r2SCAN and PBEsol+U run on LaMnN2 (No. 59) finished: ε(0) = 41.9